DFT results

At the PBE level, the point defect Si_Al (next to 3 Rh) in CoRhAl6 (P-6m2, #187) (1 in 24) shows a substitution energy of 0.68 eV.

According to PET-OMat-S+D3(BJ) (machine-learned potential), the point defect Ge_Ga (next to 1 Ga and 3 Se) in In2Ga2SSe3 (P3m1, #156) (1 in 8) has a substitution energy of 1.10 eV.